CdPbTe2 (P3m1); MACE-MPA-0 (machine-learned potential) (remark: doubtful: the cell is unstable against strain in DFT); elastic constant C11 35.66 GPa; elastic constant C12 19.65 GPa; elastic constant C13 22.29 GPa; elastic constant C33 43.58 GPa; elastic constant C44 -1.03 GPa